DFT results

Task: estimate the DFT (PBEsol) result for a single W adatom on the Cu(111) surface whose outermost layer is one-quarter Ru (remark: the added element's arrangement is assumed).
Answer: shortest distance to an Ru atom at the transition state of the lowest-barrier hop 2.25 Å, height h at the TS of the most favorable hop, above the top atom of the clean surface 1.42 Å, net atomic charge from Bader analysis at the saddle of the easiest hop 0.52 e and unsigned Hirshfeld spin moment of the adatom in the transition state for the easiest hop 0.45 Bohr magnetons